{"formula": "(101)-oriented alpha-cristobalite SiO2 with 4.9 Q3 Si-OH surface sites per nm²", "case": "band of the bend of OH bonded to Si (mixed with the motion of the slab's own bonds; Si-O stretch of OH bonded to Si; 2 modes per cell) at the reacting site before the step O-HfCl3* + H2O2 → O-HfCl2(OOH)* + HCl (earlier: HfCl4 binds at O-H and loses Cl as HCl), 1.6 nm² cell", "xc": "rev-vdW-DF2", "remark": "not checked against measurements; less sure, as it couples to atoms that were held", "per-cell infrared absorption intensity for light polarized normal to the surface [km/mol]": 130}